First-principles data

Within r²SCAN, a substitutional tellurium impurity at the arsenic site adjacent to an arsenic vacancy defect in GaAs (charge +2, atom: Ga with 2 As at 2.51 Å, 1 Ga at 2.83 Å and 1 Te at 2.94 Å, 1.9 Å from the defect) is found to have a ground-state Bader charge of Ga of 0.38 e and a Δq_Bader(Ga) relative to the pristine bulk of -0.29 e.

A substitutional gallium impurity at the tin site adjacent to a substitutional tantalum impurity at the tin site in cassiterite (SnO2) (charge +1, spin 1/2, about Cs symmetry, nucleus: Ga with 5 O at 1.94 to 2.16 Å, part of the defect, 2.16 Å from the atom with the most spin) was studied in r²SCAN on HSE06 geometries (remark: the isotropic part lacks core polarization; in a test radical the isotropic part was over 25% off the all-electron value), where its Fermi contact term for ⁶⁹Ga equals -40.4 MHz and its axial hyperfine coupling constant b of ⁶⁹Ga (with A∥ = a + 2b) equals 0.85 MHz.